Task: estimate the GGA-PBE result for the (010) surface of Ba5LaBi3 [Fmmm].
Answer: surface energy γ 0.3 J/m^2

Task: estimate the r2SCAN meta-GGA result for Rh$_{3}$ScB$_{2}$(21$\bar{3}$1) surface [No. 191].
Answer: surface energy γ 2.0 J/m^2

Task: estimate the r2SCAN meta-GGA result for Rh$_{6}$LiAs$_{4}$(10$\bar{1}$1) surface [No. 187].
Answer: surface energy γ 1.3 J/m^2

Q: What does GGA-PBE give for TlS(111) surface [No. 225]?
A: The surface energy γ is 0.1 J/m^2.

Q: What does r2SCAN meta-GGA give for AuNi$_{2}$Mg$_{3}$La$_{3}$(12$\bar{3}$1) surface [No. 174] (treated as non-magnetic)?
A: The surface energy γ is 1.0 J/m^2.

Q: What does r2SCAN meta-GGA give for HfSi$_{2}$(111) surface [No. 70]?
A: The surface energy γ is 1.4 J/m^2.

Task: estimate the r2SCAN+rVV10 result for the (111) surface of vacancy-ordered double perovskite K2TiCl6 [Fm-3m].
Answer: surface energy γ 0.2 J/m^2

Task: estimate the r2SCAN+rVV10 result for the (0001) surface of Ti3As2S6 [R-3m].
Answer: surface energy γ 0.2 J/m^2